Computed values

DFT-r2SCAN run on interstitial B at the coincidence interface of Al-terminated θ-CuAl2(001) with O-terminated α-quartz SiO2(0001), solute at the most stable interstitial site, one per 1.08 nm², 3:5 coincidence cell, 15° rotation, SiO2 strained by 3.5% and -0.4% (remark: not checked against measurements; an idealized interface, with no sites tried inside the SiO2; the partner has distorted) finished: E_seg relative to a bulk CuAl2 interstitial site (negative = bound) = -0.84 eV